When the lithium self-interstitial in cation-ordered rock-salt trilithium niobate (growth conditions giving the lowest defect formation energy) is calculated with r²SCAN with HSE06 band edges (remark: further charges may be stable), the formation energy for EF in the middle of the band gap is -0.29 eV.